First-principles data

formula  symmetry  system  functional  displacement Δz from the ideal bulk site along the outward normal of the vicinal surface [Å]  mean bond-length relaxation (d − d_bulk)/d_bulk [%]  occupied d-band center relative to the Fermi level [eV]  local magnetic moment [μ_B]
hexagonal Co  P63/mmc, No. 194  [1-210] step (for a miscut toward (10-10)) on the (10-11) surface, average over 9-fold coordinated Co atoms (cutoff 2.92 Å) on the unreconstructed (40-43) vicinal surface, monolayer-high steps, 17.0 Å wide terraces with closely spaced top two planes, PBEsol minimum-energy edge termination with 8-fold coordinated Co as its least coordinated atom  DFT-PBEsol  -0.01  -0.4  -2.02  1.71